compound  space group  case  method  result
Ti4C3N  Pm-3m  -  DFT-r2SCAN  calculated band gap 0.00 eV
monoclinic Pb8S2Se3Te3  Pm, no. 6  -  DFT-PBE  volume 38.5 Å³/atom
monoclinic Ta3TiO8  P2/m, no. 10  -  rVV10  magnetic moment 0.06 μB/atom
orthorhombic ReW  Cmmm, no. 65  -  DFT-PBE  formation energy 0.13 eV/atom
orthorhombic TiZrBa2O6  Pmm2, no. 25  at 4 gigapascals  DFT-PBEsol  lattice constant a 4.072 Å; lattice constant b 8.055 Å; lattice constant c 4.116 Å; density 6.270 g/cm³; mean distance to the nearest neighbour 2.129 Å; shortest distance from Ti to its first shell of neighbours 1.835 Å
tetragonal Li2NaCsCl6  P4/mmm, no. 123  at 4.5 gigapascals  DFT-PBEsol  lattice constant a 4.676 Å; lattice constant c 9.218 Å; density 3.151 g/cm³; mean distance to the nearest neighbour 2.497 Å; mean distance from the Cs site to its 12 nearest neighbours 3.440 Å
LiBiPb2O6  R3  -  DFT-PBEsol  volume 14.0 Å³/atom
Al5P3As2  R3m  -  GFN1-xTB (tight binding)  elastic constant C44 28.62 GPa; Poisson's ratio (Hill average) 0.289; Vickers hardness (empirical estimate) 5.073 GPa; longitudinal speed of sound in a polycrystal 6.232 km/s; transverse speed of sound in a polycrystal 3.393 km/s; elastic Debye temperature 405.3 K
Zn5Se4Te  I-4m2  +1.5% shear strain between [110] and [001]  DFT-r2SCAN  hole mass (harmonic mean over directions) 0.295 m_e; energy relative to the unstrained cell 0.611 meV/atom; shear stress 0.577 GPa
trigonal NbTaCN  P3m1, no. 156  -3.6% biaxial (10-10) strain at constant perpendicular cell length  DFT-PBEsol  density of states within about 0.2 eV of the Fermi level 0.578 states/eV per atom; mean Fermi velocity 4.099 10⁵ m/s; energy relative to the unstrained cell 62.38 meV/atom; mean in-plane stress, positive in tension -22.19 GPa
Li4Fe3WO8  R-3m  -  PBE+U  volume 10.0 Å³/atom
cubic Al2NiW  Fm-3m, no. 225  -  DFT (LDA)  volume 13.1 Å³/atom